Calculated properties

r²SCAN gives the (112) face of Sr5Ge3 (P4/ncc, no. 130) (remark: on (112), C next to Sr, H to Ge and Sr) a barrier to splitting gaseous CH4 in r2SCAN of 0.72 eV, a barrier to splitting adsorbed CH4 in r2SCAN of 0.87 eV, a transition-state energy for splitting CH4 in r2SCAN of 0.72 eV and an energy of CH4's fragments side by side in r2SCAN of -0.25 eV.
r²SCAN gives the (001) face of Ti2HfBa3N6 (C2/m, no. 12) (remark: on (001), C next to Ba, H to Ba and N) a barrier to splitting gaseous CH4 in r2SCAN of 0.38 eV, a barrier to splitting adsorbed CH4 in r2SCAN of 0.51 eV and a transition-state energy for splitting CH4 in r2SCAN of 0.38 eV.
r²SCAN predicts that the (11-212) face of SrO (P6_3/mmc, no. 194) (remark: on (1 1 −2 12), C next to Sr, H to O and Sr) has a barrier to splitting gaseous CH4 in r2SCAN of 0.37 eV, a barrier to splitting adsorbed CH4 in r2SCAN of 0.57 eV and a transition-state energy for splitting CH4 in r2SCAN of 0.37 eV.
r²SCAN gives the (111) face of NiB (Cmcm, no. 63) (remark: on (111), C next to B, H to B and Ni) a barrier to splitting gaseous CH4 in r2SCAN of 1.26 eV, a barrier to splitting adsorbed CH4 in r2SCAN of 1.32 eV, a transition-state energy for splitting CH4 in r2SCAN of 1.26 eV and an energy of CH4's fragments side by side in r2SCAN of 0.13 eV.
r²SCAN gives the (10-11) face of Th2CN4 (P-3m1, no. 164) (remark: on (10−11), C next to Th, H to N and Th) a barrier to splitting gaseous CH4 in r2SCAN of 0.94 eV, a barrier to splitting adsorbed CH4 in r2SCAN of 1.11 eV and a transition-state energy for splitting CH4 in r2SCAN of 0.94 eV.
r²SCAN predicts that the (100) surface of CoNi23Ga12Sb12 (C2/m) (remark: on the Ga side of (100), C next to Co, H to Co and Ni) has a barrier to splitting gaseous CH4 in r2SCAN of 0.73 eV, a barrier to splitting adsorbed CH4 in r2SCAN of 0.79 eV, a transition-state energy for splitting CH4 in r2SCAN of 0.73 eV and an energy of CH4's fragments side by side in r2SCAN of 0.52 eV.
r²SCAN predicts that the (10-10) surface of Sc3Zr2Bi3 (P63/mcm) (remark: on the Sc side of (10−10), C next to Zr, H to Sc and Zr) has a barrier to splitting gaseous CH4 in r2SCAN of 0.30 eV, a barrier to splitting adsorbed CH4 in r2SCAN of 0.44 eV, a transition-state energy for splitting CH4 in r2SCAN of 0.30 eV and an energy of CH4's fragments side by side in r2SCAN of -0.57 eV.
r²SCAN predicts that the (211) surface of Sr6ZrO8 (Fm-3m) (remark: on (211), C next to Sr, H to O and Sr) has a barrier to splitting gaseous CH4 in r2SCAN of 0.03 eV, a barrier to splitting adsorbed CH4 in r2SCAN of 0.29 eV and a transition-state energy for splitting CH4 in r2SCAN of 0.03 eV.
r²SCAN predicts that the (110) face of Sr2Ge (Fm-3m, no. 225) (remark: on (110), C next to Sr, H to Ge and Sr) has a barrier to splitting gaseous CH4 in r2SCAN of 1.03 eV, a barrier to splitting adsorbed CH4 in r2SCAN of 1.18 eV and a transition-state energy for splitting CH4 in r2SCAN of 1.03 eV.
r²SCAN predicts that the (201) surface of ThRh2As (Pnma) (remark: on (201), next to Rh) has a barrier to splitting gaseous CH4 in r2SCAN of 0.69 eV, a barrier to splitting adsorbed CH4 in r2SCAN of 0.92 eV, a transition-state energy for splitting CH4 in r2SCAN of 0.69 eV and an energy of CH4's fragments side by side in r2SCAN of 0.23 eV.
r²SCAN predicts that the (11-20) face of Zn3CuIrLi (P3m1, no. 156) (remark: on (11−20), next to Ir) has a barrier to splitting gaseous CH4 in r2SCAN of 0.77 eV, a barrier to splitting adsorbed CH4 in r2SCAN of 0.88 eV, a transition-state energy for splitting CH4 in r2SCAN of 0.77 eV and an energy of CH4's fragments side by side in r2SCAN of 0.23 eV.
r²SCAN gives the (010) face of Ir2ThAs (Cmcm, no. 63) (remark: on the Th side of (010), C next to Th, H to Ir and Th) a barrier to splitting gaseous CH4 in r2SCAN of 0.72 eV, a barrier to splitting adsorbed CH4 in r2SCAN of 0.89 eV and a transition-state energy for splitting CH4 in r2SCAN of 0.72 eV.
r²SCAN predicts that the (110) surface of MgAl2SiN4 (Pmn21) (remark: on (110), C nearest to Al, H to N) has a barrier to splitting gaseous CH4 in r2SCAN of 0.43 eV, a barrier to splitting adsorbed CH4 in r2SCAN of 0.65 eV and a transition-state energy for splitting CH4 in r2SCAN of 0.43 eV.
r²SCAN gives the (0001) face of Sn3Hf2Sc3 (P6_3/mcm, no. 193) (remark: on (0001), next to Hf) a barrier to splitting gaseous CH4 in r2SCAN of 0.28 eV, a barrier to splitting adsorbed CH4 in r2SCAN of 0.54 eV and a transition-state energy for splitting CH4 in r2SCAN of 0.28 eV.
r²SCAN predicts that the (121) surface of MgRhVO4 (Imma) (remark: on (121), next to Rh) has a barrier to splitting gaseous CH4 in r2SCAN of 0.05 eV, a barrier to splitting adsorbed CH4 in r2SCAN of 0.35 eV and a transition-state energy for splitting CH4 in r2SCAN of 0.05 eV.
r²SCAN gives the (101) face of Sr20Ge11 (Amm2, no. 38) (remark: on the second side of (101), C next to Sr, H to Ge and Sr) a barrier to splitting gaseous CH4 in r2SCAN of 0.74 eV, a barrier to splitting adsorbed CH4 in r2SCAN of 0.90 eV, a transition-state energy for splitting CH4 in r2SCAN of 0.74 eV and an energy of CH4's fragments side by side in r2SCAN of -0.17 eV.